We ran RPBE ΔSCF on r²SCAN+rVV10 geometries on a surface W atom (bonded to H and 10 W, and to B of the adsorbate; level with the adsorbate-free surface's top heavy atom; one of 3 alike) beside the adsorbed product of the step BH3 → BH2* + H* on clean W(110) surface (surface coverage 0.88 nm⁻²) (remark: its lab check passed, but had no case like this; the product may have lower forms) and found that its W 4f7/2 binding energy (referenced to the Fermi level, calibrated to one measured line) is 31.30 eV and its W 4f7/2 binding energy shift relative to the substrate peak is -0.10 eV.